Calculated properties

When the reaction SiH3CH3(g) → SiH2CH3* + H* (dissociative adsorption) at neighbouring atoms of two dimers in one row (bare Si and bare Si) on H/Si(001)-(2×1), H-covered everywhere but the reaction site (2.36 nm² cell) is calculated with transition-state theory on HSE06-D3(BJ)//r²SCAN+rVV10 (remark: r2SCAN+rVV10 missed its lab check on barriers), the log10(k/s⁻¹) from the adsorbed state at 800 °C is 11.7 and the log10(k/s⁻¹) from the adsorbed state at 1000 °C is 11.8.